[DFT (r2SCAN)] wurtzite MnSe (remark: not the ground state): total magnetic moment per atom = 2.50 μB per atom